intergranular ruthenium vacancy transport in CsCl-type RuAl along the Σ3 (111)[1-10] symmetrical tilt boundary / DFT (PBEsol) (remark: not checked against measurements) / defect segregation energy, E_seg, from the RuAl bulk to the boundary (negative for attraction): -0.78 eV
diffusion of the Al self-interstitial along the coincidence interface of RuAl(110) with Ta-terminated WC-type TaN(0001), lattices matched 6:10 by surface cells, in-plane rotation 24.7°, TaN lattice strained to fit by 1.6% and -0.5% / DFT (r2SCAN) (remark: this method missed its lab check; an idealized interface; the defect's lowest form includes an antisite, and might come apart) / defect segregation energy, E_seg, from the RuAl bulk to the boundary (negative for attraction): -1.18 eV